Computed values

r2SCAN molecular dynamics run on trisilicon tetranitride, silicon recoil atom, β-Si3N4 crystal structure, CN = 4 (N), 182-atom box at 0 K, knocked ca. 3° off [0001], 31° from a direct hit on a bonded neighbour, Si atom 2.9 Å downrange at a lateral offset of 0.1 Å, single run with E_PKA = 106 eV finished: distance of the primary knock-on atom (PKA) from its initial position at 36.84 fs = 2.66 Å, distance of the primary knock-on atom (PKA) from its initial position at 55.32 fs = 2.36 Å, distance of the primary knock-on atom (PKA) from its initial position at 83.38 fs = 1.83 Å, distance of the primary knock-on atom (PKA) from its initial position at 123.72 fs = 1.11 Å, distance of the primary knock-on atom (PKA) from its initial position at 183.8 fs = 0.85 Å, distance of the primary knock-on atom (PKA) from its initial position at 276.33 fs = 0.18 Å
r2SCAN molecular dynamics run on antimony tritelluride, antimony recoil atom, tetradymite-type host, struck atom bonded to 6 Te, 140-atom supercell, 0 K, lattice from r2SCAN+rVV10, kick about 3° from [0001], 53° from a neighbour bond, straight-line path 2.2 Å from the Te atom 4.8 Å ahead, one MD trajectory after a 4.38 eV recoil finished: distance of the primary knock-on atom (PKA) from its initial position at 82.1 fs = 1.54 Å, distance of the primary knock-on atom (PKA) from its initial position at 119.6 fs = 1.80 Å, distance of the primary knock-on atom (PKA) from its initial position at 172.1 fs = 2.07 Å, distance of the primary knock-on atom (PKA) from its initial position at 254.6 fs = 2.65 Å, distance of the primary knock-on atom (PKA) from its initial position at 382.1 fs = 3.20 Å, distance of the primary knock-on atom (PKA) from its initial position at 577.1 fs = 3.01 Å